Computed values

Rh (Fm-3m), cleavage through a sheet of interstitial N in the (111) plane, 4.0 N per nm² or 1 per 4 primitive cells of the plane, neutral cell, cut between atomic planes 2.19 Å apart; r2SCAN; rigid separation energy in the large-separation limit: 3.431 J m-2
Co (P63/mmc), cleavage through a sheet of Re on Co sites in the (0001) plane, 4.78 Re per nm² or 1 per 4 primitive cells of the plane, neutral cell, cut between atomic planes 1.98 Å apart; PBEsol; unrelaxed E_sep (opening δ = 2.2 Å): 5.037 J m-2; rigid separation energy in the large-separation limit: 5.396 J m-2
aluminium (Fm-3m, No. 225), (111) cleavage through a layer of substitutional Ti on Al sites, Ti areal density 3.63 nm⁻², i.e. 1 per 4 in-plane primitive cells, uncharged cell, interlayer spacing 2.30 Å at the cut; r2SCAN; unrelaxed E_sep (opening δ = 2.2 Å): 1.915 J m-2; rigid separation energy in the large-separation limit: 2.128 J m-2
Si (Fd-3m), cleavage through a sheet of interstitial Li in the (111) plane, 1.95 Li per nm² or 1 per 4 primitive cells of the plane, neutral cell, cut between atomic planes 2.36 Å apart; r2SCAN; unrelaxed E_sep (opening δ = 0.25 Å): 0.221 J m-2; unrelaxed E_sep (opening δ = 0.45 Å): 0.556 J m-2; unrelaxed E_sep (opening δ = 0.52 Å): 0.681 J m-2; unrelaxed E_sep (opening δ = 0.65 Å): 0.914 J m-2; unrelaxed E_sep (opening δ = 0.9 Å): 1.339 J m-2; unrelaxed E_sep (opening δ = 1.4 Å): 2.037 J m-2
copper (Fm-3m, No. 225), (111) cleavage through a layer of substitutional Li on Cu sites, Li areal density 4.52 nm⁻², i.e. 1 per 4 in-plane primitive cells, uncharged cell, interlayer spacing 2.06 Å at the cut; r2SCAN; unrelaxed E_sep (opening δ = 0.25 Å): 0.243 J m-2; unrelaxed E_sep (opening δ = 0.45 Å): 0.626 J m-2; unrelaxed E_sep (opening δ = 0.52 Å): 0.770 J m-2; unrelaxed E_sep (opening δ = 0.65 Å): 1.035 J m-2; unrelaxed E_sep (opening δ = 0.9 Å): 1.500 J m-2; unrelaxed E_sep (opening δ = 1.4 Å): 2.177 J m-2
elemental ruthenium (P63/mmc, No. 194), decohesion between adjacent (10-10) planes, cleaved between atomic layers spaced 1.56 Å apart; r2SCAN (remark: r2SCAN probably overstates the clean faces' magnetism); unrelaxed E_sep (opening δ = 1.05 Å): 3.727 J m-2; unrelaxed E_sep (opening δ = 1.4 Å): 4.738 J m-2; unrelaxed E_sep (opening δ = 1.9 Å): 5.622 J m-2; unrelaxed E_sep (opening δ = 2.6 Å): 6.171 J m-2; unrelaxed E_sep (opening δ = 3.6 Å): 6.433 J m-2; rigid separation energy in the large-separation limit: 6.508 J m-2
MgO (Fm-3m), cleavage on the (100) plane, cut between atomic planes 2.10 Å apart, with Mg and O outermost on both sides; r2SCAN; unrelaxed E_sep (opening δ = 1.05 Å): 1.587 J m-2; unrelaxed E_sep (opening δ = 1.4 Å): 1.863 J m-2; unrelaxed E_sep (opening δ = 1.9 Å): 2.073 J m-2; unrelaxed E_sep (opening δ = 2.6 Å): 2.193 J m-2; unrelaxed E_sep (opening δ = 3.6 Å): 2.240 J m-2; rigid separation energy in the large-separation limit: 2.250 J m-2
niobium trialuminide (I4/mmm, No. 139), decohesion between adjacent (001) planes, D022 structure, cut between atomic planes 2.14 Å apart, with Al outermost on one side and Nb and Al on the other; r2SCAN; unrelaxed E_sep (opening δ = 1.05 Å): 2.511 J m-2; unrelaxed E_sep (opening δ = 1.4 Å): 3.299 J m-2; unrelaxed E_sep (opening δ = 1.9 Å): 4.020 J m-2; unrelaxed E_sep (opening δ = 2.6 Å): 4.456 J m-2; unrelaxed E_sep (opening δ = 3.6 Å): 4.629 J m-2; rigid separation energy in the large-separation limit: 4.675 J m-2
strontium titanium trioxide (Pm-3m, No. 221), decohesion between adjacent (100) planes, cubic perovskite structure, cut between atomic planes 1.95 Å apart, with Sr and O outermost on one side and Ti and O on the other; r2SCAN (remark: in r2SCAN the structure is unstable, or nearly so, even before it's strained); unrelaxed E_sep (opening δ = 0.15 Å): 0.119 J m-2; unrelaxed E_sep (opening δ = 0.3 Å): 0.382 J m-2; unrelaxed E_sep (opening δ = 0.45 Å): 0.693 J m-2; unrelaxed E_sep (opening δ = 0.6 Å): 1.003 J m-2; unrelaxed E_sep (opening δ = 0.8 Å): 1.379 J m-2; unrelaxed E_sep (opening δ = 1.05 Å): 1.762 J m-2
AlN (P63mc), cleavage through a sheet of B on Al sites in the (10-10) plane, wurtzite structure, 1.62 B per nm² or 1 per 4 primitive cells of the plane, neutral cell, cut between atomic planes 1.79 Å apart, with Al and N outermost on both sides; r2SCAN; unrelaxed E_sep (opening δ = 0.25 Å): 0.578 J m-2; unrelaxed E_sep (opening δ = 0.45 Å): 1.426 J m-2; unrelaxed E_sep (opening δ = 0.65 Å): 2.301 J m-2; unrelaxed E_sep (opening δ = 0.9 Å): 3.265 J m-2; unrelaxed E_sep (opening δ = 1.4 Å): 4.590 J m-2; unrelaxed E_sep (opening δ = 2.2 Å): 5.492 J m-2
magnesium difluoride (P42/mnm, No. 136), decohesion between adjacent (001) planes, rutile structure, cleaved between atomic layers 1.52 Å apart, both surfaces terminated by Mg and F; r2SCAN; unrelaxed E_sep (opening δ = 0.15 Å): 0.107 J m-2; unrelaxed E_sep (opening δ = 0.3 Å): 0.358 J m-2; unrelaxed E_sep (opening δ = 0.45 Å): 0.667 J m-2; unrelaxed E_sep (opening δ = 0.49 Å): 0.753 J m-2; unrelaxed E_sep (opening δ = 0.6 Å): 0.986 J m-2; unrelaxed E_sep (opening δ = 0.8 Å): 1.386 J m-2
C (Fd-3m), cleavage on the (100) plane, cut between atomic planes 0.89 Å apart; r2SCAN; unrelaxed E_sep (opening δ = 0.15 Å): 0.863 J m-2; unrelaxed E_sep (opening δ = 0.3 Å): 3.055 J m-2; unrelaxed E_sep (opening δ = 0.45 Å): 6.024 J m-2; unrelaxed E_sep (opening δ = 0.56 Å): 8.431 J m-2; unrelaxed E_sep (opening δ = 0.6 Å): 9.323 J m-2; unrelaxed E_sep (opening δ = 0.8 Å): 12.849 J m-2